formula  symmetry  system  functional  result
monoclinic WCl₃Br  C2/m, monoclinic  I-on-Cl substitution (2-fold site), 4.17% I  HSE06+D3(BJ)  theoretical widest DOS gap near the Fermi level EF 0.922 eV; theoretical occupied-unoccupied gap 0.921 eV
trigonal Sn₆Ge₅Si  P3m1, trigonal  Ga-on-Ge substitution (site 2 of 5), 1 in 15  DFT (r2SCAN)  ΔE_sub -0.50 eV